Simulation summary

| compound | space group | method | electronic contribution to the dielectric constant | phonon contribution to the static permittivity | refractive index (RI) | Δn | R (below Eg) | electronic polarizability volume [Å³ per formula unit] |
|---|---|---|---|---|---|---|---|---|
| UO₂Cl₂ | Pnma | r2SCAN meta-GGA | 3.96 | 4.96 | 1.99 | 0.453 | 0.110 | 12.8 |